DFT results

At the transition-state theory on rev-vdW-DF2//r2SCAN+rVV10 level, tetrakis(dimethylamido)zirconium adsorbed on a full inhibitor layer of aniline (bound by aniline → C6H6N* + ½ H2; 2.7 per nm²) on clean (110) facet of W (1.48 nm² periodic slab model) (remark: not checked against measurements; with estimated vibrations) shows a Arrhenius activation energy of molecular desorption (250 °C) of 0.74 eV, a log10 of the rate constant of molecular desorption in s⁻¹ (150 °C) of 10.2, a log10 of the rate constant of molecular desorption in s⁻¹ (250 °C) of 11.9 and a log10 of the rate constant of molecular desorption in s⁻¹ (350 °C) of 13.0.